DFT results

Crystal  Space group  Case  Theory  Remark  Substitution energy E$_{sub}$ [eV]
Ru2Al3  I4/mmm  Sb substituting for Ru, 1 in 10  HSE06  -  3.8
intermetallic SrAg$_3$Ga$_2$  P6/mmm  Pb$_{Ga}$ defect, 1 out of 12  r2SCAN+SOC  doubtful: it includes the strain energy of another functional's geometry  0.6
Al$_8$As$_5$Sb$_3$  P1  Ge$_{Sb}$ defect (site 3 of 3), 1 out of 6  PBEsol  doubtful  0.7
hcp Y  P63/mmc  Sc substituting for Y, 1 in 36  r²SCAN  -  0.1
Li2CuAsS4  I-42m  Cd substituting for Li, 1 in 8  PBEsol  -  1.5
strontium hafnium vanadium oxide SrHfV$_2$O$_8$  C2/m  S$_{O}$ defect (site 2 of 3), 1 out of 32  HSE06  -  2.3
BaMgAgGe2  I-4m2  In substituting for Ge, 1 in 18  MACE-MPA-0 (machine-learned potential)  -  0.4
zinc arsenide ZnAs$_2$  P2$_1$/c  Cd$_{Zn}$ defect (site 1 of 2), 1 out of 16  r²SCAN  -  0.5